Compound  Space group  Case  Functional  Remark  Result
Lu₂ScInN  P4/mmm, No. 123  -  BEEF-vdW  -  elastic constant C33 187.8 GPa; elastic constant C44 76.14 GPa; Poisson's ratio (Hill average) 0.196; longitudinal speed of sound in a polycrystal 4.702 km/s; transverse speed of sound in a polycrystal 2.892 km/s; elastic Debye temperature 350.8 K
Cs₂PoI₆  Fm3̄m, No. 225  -  r2SCAN+D3(BJ)-ATM  -  calculated smallest direct gap 2.082 eV
CS2  P42/mnm  -  evGW@r2SCAN  -  calculated band gap 6.1 eV
kesterite Cu2ZnSiS4  I-4  -  DFT (PBEsol)  -  energy of formation -0.6 eV per atom
Mg₂Cd₄Se₅S  P1, No. 1  -  r2SCANh  -  calculated smallest direct gap 2.280 eV
NiPt₅  P4/mmm, No. 123  -  DFT (PBEsol)  -  density 20.06 g/cm³; mean distance to the nearest neighbour 2.662 Å; lattice constant a 2.746 Å; lattice constant c 11.36 Å; mean distance from the Ni site to its 12 nearest neighbours 2.635 Å
C₁₂H₁₂Cl₄N₂Ni  P1̄, No. 2  at the lattice parameters of C₁₂H₁₂Cl₄N₂Pd  HISS  -  mean electron mass 1.12 electron masses
Ti₂NbCo₃  Amm2, No. 38  -  DFT (PBEsol)  -  net moment 0.4 μB per atom
Sr₄PbS₅  I4/m, No. 87  -  DFT (r2SCAN)  doubtful  mean electron mass 0.46 electron masses
Al2GeS  I-42d  at 6 GPa  hybrid DFT (HSE06)  -  change in volume -7.195 %
Heusler TiRu₂Al  Fm3̄m, No. 225  -  HISS  -  calculated band gap 0.0 eV
Hf₈Ni₄As₃P  Cm, No. 8  biaxial ε_∥ = -0.75%, (001) plane  DFT (r2SCAN)  -  lattice constant a 10.38 Å; lattice constant b 7.208 Å; lattice constant c 7.630 Å; density 11.95 g/cm³; mean distance to the nearest neighbour 2.499 Å; shortest distance from Ni to its first shell of neighbours 2.300 Å